With HSE06 (partly with r2SCAN force constants) + T-matrix and Boltzmann transport, we obtain for the point defect As(Zn) in ZnInGaO4 (R3m) (ordered model, q = +1, n_def = 1×10²⁰ cm⁻³, T = 300 K, BTE-RTA without phonon-carrier scattering) (remark: the same calculation in r2SCAN missed its lab check on dopants that give free carriers; the defect's scattering is probably a little low; the real, disordered material conducts heat much less well) a phonon mean free path (below which 50% of the heat is carried) of 200 nm.